supported Mn5 cluster on low-cristobalite SiO2(101) covered with OSiMe3 at 2.4 groups/nm² and OH at 2.4 groups/nm², lowest heaped or upright form by r²SCAN+rVV10 (remark: may include a change of the surface itself; an atom lies within the surface) => shortest Mn-Mn distance within the cluster 2.50 Å, shortest distance to a surface O atom 2.15 Å, net Bader charge on the cluster 0.29 e, net Hirshfeld spin moment on the cluster 13.0 μB, adhesion energy against the free cluster frozen in this shape (positive if bound) 1.13 eV